DFT results

Si-Si bond cleavage in SiF3-SiH2F (a cluster model of silicon) by F⁻ in aqueous solution, explicit solvation by 3 further H2O, 1 mol dm⁻³ etchant, by an associative mechanism / r2SCAN-D4/SMD//B3LYP-D4 (remark: this method missed its lab check; rough, as its top isn't a saddle) / Gibbs free energy barrier at 25 °C (largest rise from the reactants or any preceding minimum): 71.1 kJ mol⁻¹ / log10 of the pseudo-first-order Eyring rate constant per bond in s⁻¹ at 25 °C and 1 mol/L etchant: 0.3
Sc-decorated Σ5 (210)[001] symmetric tilt grain boundary in bcc Mo, GB solute coverage = 1.13 atoms nm⁻² / RPBE (remark: the same calculation in r2SCAN missed its lab check) / min. E_seg, E(most stable segregation site) − E(most stable site in bulk Mo): -0.55 eV